First-principles data

compound & space group & system & theory & remark & result \\
\hline
monoclinic zirconium dioxide & P2$_{1}$/c & complex of nitrogen at the oxygen position and nitrogen at the oxygen position (NO–NO), charge +3, spin 1/2, on the O site with 3 Zr at a mean 2.09 Å and the O site with 3 Zr at a mean 2.09 Å, about C1 symmetry, nucleus: O with 4 Zr at 2.13 to 2.33 Å, 2.83 Å from the atom with the most spin & r²SCAN on HSE06 geometries & - & quadrupolar coupling constant χ of oxygen-17 0.86 MHz; net unpaired spin inside the atomic Voronoi polyhedron 0.017 electrons \\
polar orthorhombic hafnia & Pca2$_{1}$ & complex of carbon at the oxygen position and scandium at the hafnium position (CO–ScHf), charge 0, spin 1/2, on the O site with 3 Hf at a mean 2.10 Å, about C1 symmetry, nucleus: O with 3 Hf at 2.04 to 2.12 Å, 2.65 Å from the atom with the most spin & r²SCAN on HSE06 geometries & this charge is never the stable one; the electron may be partly the host's own & quadrupolar coupling constant χ of oxygen-17 1.63 MHz; net unpaired spin inside the atomic Voronoi polyhedron 0.029 electrons \\
α-quartz germania & - & complex of fluorine at the oxygen position and hydrogen in an interstitial position (F$_{\mathrm{O}}$–H$_{\mathrm{i}}$), charge +1, spin 1/2, about C1 symmetry, nucleus: O with 2 Ge at 1.74 to 1.76 Å, 3.24 Å from the atom with the most spin & r²SCAN on HSE06 geometries & this charge is never the stable one & quadrupolar coupling constant χ of oxygen-17 -7.25 MHz; net unpaired spin inside the atomic Voronoi polyhedron 0.020 electrons \\
quartz (silicon dioxide) & P3$_{2}$21 & complex of hafnium at the silicon position and copper in an interstitial position (Hf$_{\mathrm{Si}}$–Cu$_{\mathrm{i}}$), charge +2, spin 1/2, about C1 symmetry, nucleus: O with 2 Si at 1.62 to 1.65 Å, 2.61 Å from the atom with the most spin & r²SCAN on HSE06 geometries & - & quadrupolar coupling constant χ of oxygen-17 -4.64 MHz; net unpaired spin inside the atomic Voronoi polyhedron 0.016 electrons \\
hafnon (hafnium orthosilicate) & - & cobalt at the hafnium position (CoHf), charge 0, spin 5/2, about Cs symmetry, nucleus: O with 1 Si at 1.63 Å, 1 Co at 1.98 Å and 1 Hf at 2.23 Å, 1.98 Å from the atom with the most spin & DD-PBE0 on HSE06 geometries & the sign means little, as η is near 1 & quadrupolar coupling constant χ of oxygen-17 -3.08 MHz \\
tetragonal STO & - & osmium at the titanium position (OsTi), charge +1, spin 3/2, about C1 symmetry, nucleus: O with 2 Ti at 1.87 to 2.04 Å and 2 Sr at 2.69 to 2.70 Å, 4.3 Å from the atom with the most spin & r²SCAN on HSE06 geometries & some of the distortion may be the host's own & quadrupolar coupling constant χ of oxygen-17 -0.78 MHz; net unpaired spin inside the atomic Voronoi polyhedron 0.008 electrons \\